According to HSEsol, HfO7TiY2 (Cm) has a computed band-gap energy of 5.9 eV.